Calculated properties

Q: What does DFT-r2SCAN give for Zr in P6_3/mmc, no. 194?
A: The mean atoms-in-molecules (AIM) basin volume for Zr is 23.4 Å^3.

Q: What does DFT-r2SCAN give for Ca1 Pd4 Sr1 in F-43m, no. 216?
A: The second-order elastic constant C11 is 132 GPa, the second-order elastic constant C12 is 79.5 GPa and the second-order elastic constant C44 is 44.2 GPa.

Task: estimate the DFT-r2SCAN result for In3 La2 Sn1 in Pmm2, no. 25.
Answer: ħω_p 3.24 eV, vF,rms 5.23 ×10⁵ m/s, bulk resistivity × electron mean free path 25.7 ×10⁻¹⁶ Ω m², smallest intraband plasma frequency 2.75 eV, maximum plasma frequency 3.54 eV and electrical resistivity times electron mean free path (ρ·λ) for transport along the best axis 21.9 ×10⁻¹⁶ Ω m²

Task: estimate the r²SCAN+rVV10 shifted to the HSE06 gap result for CsAgTiCl6 in P312.
Answer: calculated absorption threshold measured from the band-gap energy 0.00 eV, direct absorption edge (α = 10 μm⁻¹) 2.61 eV, α_direct at λ = 589 nm 0.00 per μm and ideal solar cell efficiency for a 0.5 μm thick absorber with direct absorption only 8.5 %

Task: estimate the DFT-r2SCAN result for Au8 Mg2 Y1 in C2/m, no. 12.
Answer: ΔHf -0.53 eV atom⁻¹

Q: What does r²SCAN+rVV10 give for KBiGeS4 in P21/c?
A: The per-atom electron population of the occupied K(3p) states is 6.0, the mean energy of the filled potassium 3p states measured from the valence band edge is -12.84 eV, the per-atom electron population of the occupied Bi(6s) states is 2.0, the mean energy of the filled bismuth 6s states measured from the valence band edge is -9.55 eV, the per-atom electron population of the occupied Bi(6p) states is 2.1 and the per-atom electron population of the occupied Ge(4s) states is 1.2.

Q: What does r²SCAN shifted to the HSE06 gap give for Ge1 K1 Li1 O3 in Cmcm, no. 63?
A: The direct absorption edge (α = 1 μm⁻¹) is 5.60 eV, the calculated absorption threshold measured from the band-gap energy is 0.23 eV, the direct absorption edge (α = 10 μm⁻¹) is 6.58 eV, the α_direct at λ = 589 nm is 0.00 per μm and the ideal solar cell efficiency for a 0.5 μm thick absorber with direct absorption only is 0.0 %.

Q: What does DFT-HSE06 give for C18H14Br4N2O6 in P-1, no. 2?
A: The calculated minimum direct band gap is 2.96 eV and the calculated band-gap energy (incl. SOC) is 2.92 eV.